At the r2SCAN+rVV10 level, As₆CaY₅ (C2/m) shows an unscreened free-carrier plasma energy ħω_p of 2.82 eV, an energy of the lowest plasmon mode of 10.86 eV, a solar absorptance at zero transmittance of 64 %, a visible light transmittance of a 10 nm film of 50 %, a spectral extent of optical hyperbolicity of 0.00 eV and a mean imaginary part of the interband dielectric function from 800 to 2500 nm of 11.

According to r2SCAN meta-GGA, AlPd₈ (I4/mmm) has an unscreened free-carrier plasma energy ħω_p of 5.87 eV, a minimum unscreened ħω_p over polarizations of 5.68 eV, a plasmonic figure of merit −ε′/ε″ at 633 nm of 0.79, a solar absorptance at zero transmittance of 28 %, a visible light transmittance of a 10 nm film of 25 % and a spectral extent of optical hyperbolicity of 0.00 eV.

According to r2SCAN meta-GGA, Cu₃Pd₄Si (I4/mmm) has an unscreened free-carrier plasma energy ħω_p of 5.57 eV, a minimum unscreened ħω_p over polarizations of 5.06 eV, a plasmonic figure of merit −ε′/ε″ at 633 nm of 0.50, a solar absorptance at zero transmittance of 36 %, a visible light transmittance of a 10 nm film of 29 % and a spectral extent of optical hyperbolicity of 0.00 eV.

At the r2SCAN meta-GGA level, ordered Hf₀.₅Zr₀.₅NiCuIn (P4̄m2) shows an unscreened free-carrier plasma energy ħω_p of 3.63 eV, an energy of the lowest plasmon mode of 14.12 eV, a solar absorptance at zero transmittance of 49 %, a visible light transmittance of a 10 nm film of 35 %, a spectral extent of optical hyperbolicity of 0.00 eV and a mean imaginary part of the interband dielectric function from 800 to 2500 nm of 30.

According to r2SCAN meta-GGA, Au₆CuPd₂ (C2/m) has an unscreened free-carrier plasma energy ħω_p of 6.57 eV, a minimum unscreened ħω_p over polarizations of 6.27 eV, a plasmonic figure of merit −ε′/ε″ at 633 nm of 0.76, a solar absorptance at zero transmittance of 29 %, a visible light transmittance of a 10 nm film of 32 % and a spectral extent of optical hyperbolicity of 0.00 eV.

According to r2SCAN meta-GGA, AlCaMg₂ (Cmcm) has an unscreened free-carrier plasma energy ħω_p of 4.18 eV, a minimum unscreened ħω_p over polarizations of 3.92 eV, an energy of the lowest plasmon mode of 11.22 eV, a plasmonic figure of merit −ε′/ε″ at 633 nm of 0.67, a solar absorptance at zero transmittance of 32 % and a visible light transmittance of a 10 nm film of 20 %.

According to r2SCAN+rVV10, La4SnSbSe2 (P2/m) has an unscreened free-carrier plasma energy ħω_p of 3.03 eV, an energy of the lowest plasmon mode of 11.69 eV, a solar absorptance at zero transmittance of 65 %, a visible light transmittance of a 10 nm film of 44 %, a spectral extent of optical hyperbolicity of 0.00 eV and a mean imaginary part of the interband dielectric function from 800 to 2500 nm of 6.5.

At the r2SCAN meta-GGA level, Cu₂HfIn (Fm3̄m) shows an unscreened free-carrier plasma energy ħω_p of 5.58 eV, an energy of the lowest plasmon mode of 13.82 eV, an interband threshold energy Eib of 0.42 eV, a plasmonic figure of merit −ε′/ε″ at 633 nm of 0.02, a solar absorptance at zero transmittance of 48 % and a visible light transmittance of a 10 nm film of 32 %.